DFT results

According to LAK on r²SCAN geometries, an O atom (bonded to 1 In, 1 Ga and 2 Zn; 2.77 Å from the defect) at interstitial H (charge -1; as a hydroxyl; nearest metals Zn at 2.4 Å, Zn at 2.6 Å, In at 2.8 Å, Zn at 3.2 Å and In at 3.3 Å) in amorphous InGaZnO4 with a low mass density of 5.53 g cm⁻³ (remark: such values missed their lab check; a learned potential made the glass; metals trap two of the electrons, and in HSE06 such forms are almost never as stable as charge +1; the sign means little, as η is near 1) has a ¹⁷O quadrupole coupling constant (C_Q) of -1.89 MHz.